Simulation summary

| Compound | Symmetry | System | Method | Result | lab value |
|---|---|---|---|---|---|
| TaSiC2 | P3m1 | - | PBE | length of lattice vector a 3.219 angstrom; lattice constant c 22.15 angstrom; D_calc 7.789 g/cc; nearest-neighbor distance averaged over all atoms 1.973 angstrom; shortest center-to-vertex distance in the C coordination polyhedron 1.927 angstrom; maximum distance from C to its first-shell neighbors 2.183 angstrom | - |
| TiCrCN | #160 | -3% biaxial strain in the (0001) plane, other dimensions held | SevenNet-l3i5 (machine-learned potential) | energy difference ΔE with respect to the unstrained lattice 31.98 meV per atom; mean in-plane stress (negative in compression) -13.71 GPa | - |
| ZrCu | #221 | - | PBEsol | length of lattice vector a 3.227 angstrom; D_calc 7.651 g/cc; nearest-neighbor distance averaged over all atoms 2.794 angstrom; shortest Cu nearest-neighbor distance 2.794 angstrom | a = 3.262 Å (CsCl type); ZrCu (amorphous, metallic glass): density 7.33 g/cm³ |
| AlGaInP3 | #156 | - | r2SCAN+rVV10 | electron band mass 0.13 m_e | - |